DFT results

| Compound | Symmetry | Case | Theory | Result |
|---|---|---|---|---|
| Mg₂NaAlTe₄ (magnesium sodium aluminum telluride) | I4̄2m, No. 121 | - | GGA-PBEsol | C13 28.51 GPa; C33 29.77 GPa; C44 14.21 GPa; Voigt-Reuss-Hill Poisson ratio ν_VRH 0.372; polycrystalline longitudinal elastic wave velocity v_l 3.363 km s⁻¹; transverse sound velocity v_t of the polycrystalline aggregate 1.518 km s⁻¹ |
| LuInSe₂ (lutetium indium selenide) | R3̄m, No. 166 | - | GGA-PBEsol | C13 29.23 GPa; C33 86.68 GPa; C44 29.26 GPa; Voigt-Reuss-Hill Poisson ratio ν_VRH 0.250; polycrystalline longitudinal elastic wave velocity v_l 3.351 km s⁻¹; transverse sound velocity v_t of the polycrystalline aggregate 1.934 km s⁻¹ |
| InAlB2N4 | P3m1 | - | DFT-LDA | C13 118.0 GPa; C33 662.5 GPa; C44 75.93 GPa; Voigt-Reuss-Hill Poisson ratio ν_VRH 0.325; theoretical Vickers hardness (H_v, empirical model) 13.89 GPa; polycrystalline longitudinal elastic wave velocity v_l 8.357 km s⁻¹ |
| ScIn₃AlN₅ (scandium indium aluminum nitride) | R3m, No. 160 | - | GGA-PBEsol | C13 92.29 GPa; C33 277.4 GPa; C44 43.14 GPa; Voigt-Reuss-Hill Poisson ratio ν_VRH 0.337; polycrystalline longitudinal elastic wave velocity v_l 6.213 km s⁻¹; transverse sound velocity v_t of the polycrystalline aggregate 3.083 km s⁻¹ |
| SrZrTeO₆ | P312, No. 149 | - | GGA-PBEsol | C13 51.47 GPa; C33 91.24 GPa; C44 37.97 GPa; median ħω of optical transitions 8.609 eV; Voigt-Reuss-Hill Poisson ratio ν_VRH 0.302; polycrystalline longitudinal elastic wave velocity v_l 5.431 km s⁻¹ |
| Sn2SSe | R3m | on the lattice of Ge2SSe | rVV10 | C13 39.84 GPa; C33 67.34 GPa; C44 24.73 GPa; Voigt-Reuss-Hill Poisson ratio ν_VRH 0.349 |
| GeHfO₃ | R3m, No. 160 | - | GGA-PBEsol | C13 86.93 GPa; C33 131.3 GPa; C44 44.81 GPa; Voigt-Reuss-Hill Poisson ratio ν_VRH 0.333; polycrystalline longitudinal elastic wave velocity v_l 5.207 km s⁻¹; transverse sound velocity v_t of the polycrystalline aggregate 2.603 km s⁻¹ |
| MgZn₅Se₆ (magnesium zinc selenide) | P3m1, No. 156 | - | GGA-PBEsol | C13 37.75 GPa; C33 112.1 GPa; C44 20.32 GPa; Voigt-Reuss-Hill Poisson ratio ν_VRH 0.321; polycrystalline longitudinal elastic wave velocity v_l 4.380 km s⁻¹; transverse sound velocity v_t of the polycrystalline aggregate 2.248 km s⁻¹ |